Simulation summary

ThCr2Si2-type Pd₂BaAs₂(112) | r²SCAN | E_vac − EF 3.52 eV
PbSe₂ (lead diselenide) (space group I4/mcm, no. 140), (112) surface plane | r²SCAN+rVV10 | E_vac − EF 4.49 eV
IrRu₃YLa(0001) (space group P-3m1, no. 164) | GGA-PBE | E_vac − EF 2.54 eV
Ta₂Se(001) (space group P4/nmm, no. 129) | GGA-PBE | E_vac − EF 3.71 eV
δ-dinickel silicide(012), non-spin-polarized | r²SCAN | E_vac − EF 4.95 eV; vs observed: Ni2Si (Pnma): work function 4.94 eV
InAcSi(11-20) (space group P-6m2, no. 187) | r²SCAN | E_vac − EF 3.55 eV
Cu₂LaCsSb₂(0001) (space group P-3m1, no. 164) | r²SCAN | E_vac − EF 0.98 eV
Si (silicon), (111) surface plane | r²SCAN | E_vac − EF 4.70 eV; vs observed: work function 4.85 eV (single crystal, (111) face, 2x1 reconstructed surface)